optB88-vdW run on beta-silicon nitride, neutral Si vacancy, supercell of 42 atoms (remark: doubtful: the moment doesn't fit the electron count, so bands are partly filled on this k-mesh) finished: net spin moment of the cell = 3.79 μB, largest spin moment on one atom = 0.852 μB
PBEsol run on AlGaNP (R3m), neutral P vacancy, 28-atom cell finished: largest spin moment on one atom = 0.079 μB
revPBE run on InVC2 (R3m, rhombohedral), (11-20) facet, t_film = 6.8 Å finished: electron affinity = 3.66 eV
PBEsol run on ScAl3O6 (P-3m1, trigonal), (10-10) facet, t_film = 10.9 Å finished: ionization potential = 6.30 eV
PBEsol run on C54-titanium disilicide, (001) facet, t_film = 10.6 Å finished: surface energy = 2.12 J/m²
r2SCAN run on HfMoN2 (P-6m2, hexagonal), neutral Hf-on-Mo antisite, pure-element reservoirs, 36-atom supercell finished: defect formation energy = -4.46 eV
PBEsol run on CuAu-type NaBi, (110) facet, t_film = 7.3 Å (remark: doubtful: it includes the strain energy of another functional's geometry) finished: surface energy = 0.48 J/m²
PBE run on PtCuSn2 (Pnnm), (010) surface, 3.6 Å film finished: surface energy = 0.73 J/m²
PBEsol run on InBP2 (R3m) (remark: without LO-TO splitting) finished: top optical phonon = 720 cm⁻¹
PBE run on titanium orthosilicate (Cmmm, orthorhombic), (100) facet, t_film = 9.4 Å finished: calculated band gap = 0.75 eV
PET-OMAD-S (machine-learned potential) run on AlBN2 (P3m1) finished: volume = 8.2 Å³ per atom
PBE run on cadmium chloride, neutral Cl vacancy in a sheet, supercell of 36 atoms finished: calculated widest gap near the Fermi level = 2.727 eV, calculated gap between filled and empty levels = 0.335 eV
PBEsol run on SnSi3 (P-4m2, tetragonal), substitutional As on the Sn site, 1 out of 8 (remark: doubtful: it includes the strain energy of another functional's geometry) finished: substitution energy = 0.14 eV
PET-OMat-S (machine-learned potential) run on CeFeCoP2 (I-4m2, tetragonal), (100) facet, t_film = 5.6 Å finished: surface energy = 1.68 J/m²
PBE run on CoAg (R-3m), (11-20) surface, 9.5 Å film finished: density of states within about 0.2 eV of the Fermi level = 1.075 states/eV per atom, spin polarisation near the Fermi level = -69.30 %, largest spin moment on one atom = 1.889 μB
r2SCAN+D3(BJ) run on InSbSe3 (C2/m, monoclinic), two-dimensional crystal, 2-layer finished: work function = 5.49 eV